Simulation summary

crystal; space group; case; theory; result
InGa3Sb3As; Pmm2; -0.75% uniaxial strain along [100]; DFT-PBEsol; "E_strained − E_unstrained 0.385 meV per atom; tension-positive uniaxial stress -0.581 GPa"
GeSb4Se7; P-3m1, #164; +3% shear strain between [1-100] and [0001]; rVV10; "E_strained − E_unstrained 2.266 meV per atom; shear stress 0.897 GPa"
In2Al3P4Sb; R3m; +1% biaxial strain in the (11-20) plane; DFT (LDA); "E_strained − E_unstrained 2.135 meV per atom; average in-plane stress (σxx + σyy)/2 (tensile > 0) 1.425 GPa"
Cs2Sn2Cl5I; Amm2; +2% biaxial strain in the (001) plane; mBEEF; "E_strained − E_unstrained 4.021 meV per atom; average in-plane stress (σxx + σyy)/2 (tensile > 0) 0.808 GPa"
monoclinic As2Se3; -; -3% uniaxial strain along [001], other dimensions held; r2SCAN+rVV10; "E_strained − E_unstrained 6.879 meV per atom; tension-positive uniaxial stress -2.910 GPa"
Si5C; I-4m2, #119; +2.25% biaxial strain in the (001) plane, other dimensions held; PET-OMAD-S (machine-learned potential); "E_strained − E_unstrained 12.30 meV per atom; average in-plane stress (σxx + σyy)/2 (tensile > 0) 5.098 GPa"
Mg5S4Te; I-4m2, #119; +1% biaxial strain in the (001) plane; DFT-PBEsol; "E_strained − E_unstrained 0.564 meV per atom; average in-plane stress (σxx + σyy)/2 (tensile > 0) 0.363 GPa"
CsCuSe; Cmcm; +2.4% uniaxial strain along [100], other dimensions held; DFT-PBEsol; "E_strained − E_unstrained 1.399 meV per atom; tension-positive uniaxial stress 0.524 GPa"